Simulation summary

formula; symmetry; method; bulk modulus [GPa]
Ni4Cu3Al7; Amm2; MACE-MPA-0 (machine-learned potential); 153